According to r2SCAN+U, CuCr2O6 in P-1 has an electron mass (at 17° from [11−1]) of 2.3 m_e, an electron mass (at 28° from [1−11]) of 3.8 m_e and an electron mass (at 8° from [011]) of 5.8 m_e. At the DFT-r2SCAN level, Ga4LaSr2 in Immm, No. 71 shows an elastic constant (C11) of 110 GPa, an elastic constant (C12) of 18.7 GPa, an elastic constant (C13) of 22.0 GPa, an elastic constant (C22) of 68.1 GPa, an elastic constant (C23) of 31.7 GPa and an elastic constant (C33) of 60.1 GPa. According to r2SCAN shifted to the HSE06 gap, VRhCa2O6 in P2_1/c, No. 14 has a calculated onset above band gap of 0.20 eV, an onset of direct absorption at 10 per μm of 1.99 eV, a direct absorption at 589 nm of 16 per μm and an efficiency of an ideal solar cell 0.5 μm thick by direct absorption of 22.9 %. At the DFT-r2SCAN level, Al2Cu5Mn in P4/mmm, No. 123 shows a mean Bader basin volume (Mn) of 11.6 Å³, a mean Bader basin volume (Cu) of 14.6 Å³ and a mean Bader basin volume (Al) of 7.8 Å³.